- Fm-3m PbTe(100) on Ia-3 In2O3(100): r2SCAN+rVV10 closest atomic contact across the interface 2.15 angstrom